Q: What does DFT-LDA give for Al- and V-codoped o-HfO2 (Pca2₁), Al at 3.12% and V at 3.12% of the cation sublattice (0 GPa, one Hf30AlVO64 quasirandom supercell, spatially uniform +P to −P switching, cross-plane oxygen motion through Pbcm) (remark: not checked against measurements)?
A: The switching barrier is 147.2 meV per formula unit, the energy of the reversed state relative to the start, with the dopants left in place is -2.1 meV per formula unit and the spontaneous polarization (half the charge switched along c) is 72.6 μC/cm².

Task: estimate the harmonic transition-state theory on rev-vdW-DF2 result for N2H4* → 2 NH2* on Ru(10-15) with 1.8 EtCp/nm² preadsorbed (1.69 nm² surface supercell) (remark: this method missed its lab check on clean surfaces' barriers; any barrier to entering the layer is left out).
Answer: log10 of the reaction probability per collision from the gas (300 °C, if the layer doesn't block it) 0.0